[RPBE on r2SCAN geometries] amorphous HfO2 with 2 Cl substituted for each O at 0.8 per nm², from the bare surface, recoil ejection of Cl from the surface, Cl sitting 0.44 Å below the top atom, 2-fold coordinated to substrate Hf, kicked straight out along the normal, lateral cell area 1.19 nm², 0 K (remark: not checked against measurements; a learned potential made the glass): energy required to fully detach neutral Cl without re-optimisation of any atomic positions = 5.24 eV
[PBEsol on r2SCAN geometries] Si(100)-(2×1), with one Cl on each dimer atom, then modified (Cl replaced by F: 0.8 per nm²), recoil ejection of SiF from the surface, kick along the outward normal to the group SiF as a whole, which has 3 Si-Si bonds to the surface and whose Si lies 1.95 Å below the highest atom, 1.18 nm² cell at 0 K (remark: the same calculation in r2SCAN missed its lab check on differences between elements' cohesive energies): neutral SiF removal energy at frozen geometry = 6.17 eV
[r2SCAN+rVV10 on r2SCAN geometries] F/SiO2(101) (α-cristobalite, F coverage 4.9 nm⁻²), recoil ejection of SiF from the surface, kick 25° from the outward normal at a random open azimuth to the group SiF as a whole, which has 3 Si-O bonds to the surface and whose Si lies 1.45 Å below the highest atom, 1.63 nm² cell at 0 K (remark: not checked against measurements): neutral SiF removal energy at frozen geometry = 16.32 eV
[r2SCAN meta-GGA] surface obtained by adding 1.3 N atoms per nm² to bare Mo(100), recoil ejection of MoN from the surface, kick along the outward normal to the group MoN as a whole with ligands that it shared with its neighbours, which has 9 Mo-Mo and 4 N-Mo bonds to the surface and whose Mo lies 0.60 Å below the highest atom, 0.79 nm² cell at 0 K (remark: this method missed its lab check on differences between elements' cohesive energies; r2SCAN probably overstates the slab's magnetism): neutral MoN removal energy at frozen geometry = 11.02 eV